[r²SCAN] Ca3Mg7In4 (P-1, No. 2), yttrium-for-calcium substitution (18-fold site), on 1 of 6 sublattice sites: density of states within about 0.4 eV of the Fermi level = 0.429 states/eV per atom
[r²SCAN] Pd20Te7 (R-3), Ag substituting for Pd (site 3 of 4), 1 in 20: density of states within about 0.4 eV of the Fermi level = 0.427 states/eV per atom